PtBa4P2 (I-42d) / r²SCAN+rVV10 / modulus of elasticity in shear 20 GPa / elastic modulus 51 GPa
Mo3HgSe6 (C2/m) / r²SCAN+rVV10 / cell volume per atom 22.6 Å³ per atom